Cs₃IrF₆ in C2/m, (010) surface plane, 12.8 Å film | SevenNet-l3i5 (machine-learned potential) | surface energy 0.23 J/m²
Ti₂NiAs in P2₁/m, (001) surface plane, 13.1 Å film | r2SCAN+rVV10 | surface energy 2.24 J/m²
Rh₃Cu₄ in I4/mmm, (110) surface plane, 5.7 Å film | DFT-r2SCAN | surface energy 2.20 J/m²
Cr₂MoVN₄ in P6̄m2, (112̄0) surface plane, 6.9 Å film | DFT-r2SCAN (remark: doubtful) | surface energy 2.24 J/m²